DFT results

compound  symmetry  system  functional  result
CaAlO(BO3)  Ccc2  -  r2SCAN  density ρ 2.61 g/cm^3; energy above the convex hull of competing phases 10 meV per atom; atomisation energy per atom 6.46 eV per atom
RbIn5S8  C2/m  (201) surface  r2SCAN  surface energy σ 0.2 J/m²